When an unsupported (101) nanosheet comprising 8 cationic layers of orthorhombic Pca21-Hf0.5Zr0.5O2 (polar along c, alternating Hf/Zr cation planes, lateral lattice relaxed (areas as cut), bare surfaces named after the polarization direction as cut) is calculated with r²SCAN on r²SCAN+rVV10 geometries (remark: not checked against measurements; the film left that phase as it relaxed, and what it became depends on the search), the excess energy per surface area (mean of both faces, relative to the crystal) is 1.206 J/m², the energy relative to the bulk monoclinic (P21/c) phase is 400.9 meV per cation and the vacuum level at the polarization's positive face minus that at its negative face is 0.20 eV.

When an unsupported (101) nanosheet comprising 8 cationic layers of orthorhombic Pca21-ZrO2 (top and bottom surfaces each with 1 adsorbed NH3 per 37 Å² cell, polar direction c) is calculated with PBEsol on r²SCAN+rVV10 geometries (remark: not checked against measurements; includes the effect of the field from its faces' net charge; it may have no barrier to the lower form; only metastable), the excess energy per surface area (mean of both faces, relative to the crystal and free NH3 at 0 K) is 1.195 J/m², the energy relative to the bulk monoclinic (P21/c) phase and free NH3 at 0 K is 398.1 meV per cation and the energy change from the bare film (per NH3 taken up, negative if favorable) is -1.362 eV.

We ran HSE06 on r²SCAN+rVV10 geometries on a freestanding HfO2 thin film with (111) surfaces and 2 cation layers derived from the cubic P-43m structure (before adsorption) (remark: not checked against measurements; the film left that phase as it relaxed, and what it became depends on the search) and found that its excess energy per surface area (mean of both faces, relative to the crystal) is 1.069 J/m², its energy relative to the bulk monoclinic (P21/c) phase is 924.7 meV per cation and its magnitude of the difference between its faces' vacuum levels is 0.00 eV.